r²SCAN+rVV10 predicts that the etch step (*Si)3Si• + NF3(g) → (*Si)3SiF + NF2(g) (the dangling bond taking F from NF3) on Si(111):F with one F per top Si (1.15 nm² surface cell) (remark: not checked against measurements) has a ΔE_ads before reaction (negative if bound) of -0.22 eV, an energy of reaction between the separated reactants and the separated products of -3.16 eV, an energy of the adsorbed products relative to the separated reactants, before desorption of -3.29 eV and an energy change on desorption of the gaseous product of 0.14 eV.

ωB97M-V/SMD//B3LYP-D4 predicts that the aqueous reaction H2O2 + SiH2(OH)(GeH3) → H2O + SiH2(OH)(OGeH3) (undissociated molecules at 1 mol/L in pure water, no explicit solvent) (remark: checked against only a few measurements) has a Gibbs free energy of reaction at 25 °C of -461.5 kJ/mol and a ΔrE (electronic) of -477.4 kJ/mol.